- cyclo[CH(O)CHCH₂CH₂CHCH](ads) + O(ads) → cyclo[CH(O)CHCHCH₂CHCH](ads) + OH(ads) on Rh(100): r2SCAN+rVV10//rev-vdW-DF2 (remark: the same calculation in rev-vdW-DF2 missed its lab check) activation barrier with respect to the separately adsorbed reactants 1.48 eV
- GaAs(110), with one OH on each top Ga and one H on each top As, etch step *Ga + *AsH + HF(g) + NH3(g) → *Ga-F + *AsH-H + NH3(g) (HF splitting its H-F bond over Ga and AsH, with NH3 as the proton's relay), 1.35 nm² cell: rev-vdW-DF2//r2SCAN+rVV10 (remark: not checked against measurements; an adsorbed atom ends beneath the surface; the surface is metastable, as it has a lower form) energy of reaction at the most favorable site found, from isolated reactants to desorbed products -0.13 eV